Calculated properties

Task: estimate the r2SCAN meta-GGA result for ordered CuAlTe$_{0.5}$Se$_{1.5}$ (C2, No. 5).
Answer: highest polar LO phonon frequency 374 cm⁻¹

Q: What does r2SCAN and PBEsol+U give for CrIn$_3$S$_6$ (R3, No. 146)?
A: The highest polar LO phonon frequency is 347 cm⁻¹.

Q: What does r2SCAN and HSE06 give for B2 Cu1 O6 Pb2 (P21/c)?
A: The highest polar LO phonon frequency is 1354 cm⁻¹.

Q: What does r2SCAN meta-GGA give for Bi4Ta2O11 (P-1)?
A: The highest polar LO phonon frequency is 871 cm⁻¹.